Computed values

α-cristobalite SiO2(101) with 4.9 single silanols per nm², band of the bend of OH bonded to Si (mixed with the Si-O stretch of OH bonded to Si; the 3rd highest in wavenumber of 3 such; 2 modes per cell) at the reacting site before the step Sn-O-H* + HfCl4 → Sn-O-HfCl3* + HCl (earlier: SnCl4 binds at O-H and loses Cl as HCl, then H2O replaces the grafted group's Cl with OH, releasing HCl (three times)), 1.6 nm² cell | rev-vdW-DF2 (remark: not checked against measurements) | surface-normal component of the infrared intensity per cell 2.8 km/mol